Mg<sub>2</sub>CdZn<sub>3</sub>O<sub>6</sub> [P3m1], -0.8% (10-10) biaxial strain by PBEsol -> energy difference ΔE with respect to the unstrained lattice 1.213 meV per atom, direction-averaged in-plane stress σ<sub>ip</sub> (positive for tension) -2.432 GPa